In the lab, ZnSnP2 (I-42d) shows a band gap of 1.45 eV (chalcopyrite, 300 K, direct, undoped). With GW (G₀W₀@HSE06), we obtain for chalcopyrite zinc tin diphosphide a theoretical largest E$_g$ near the Fermi energy of 1.697 eV and a theoretical occupied-unoccupied gap of 1.697 eV.

Calculations on chromium at the titanium position ($\mathrm{Cr_{Ti}}$) in ramsdellite-type titania (1 in 8) with HSE06 yield an a-axis length of 9.394 Å, a unit cell dimension b of 2.951 Å, a lattice constant c of 4.867 Å, an avg. dopant–NN distance (6 neighbors) of 1.913 Å and a change in average atomic volume of -0.983 %.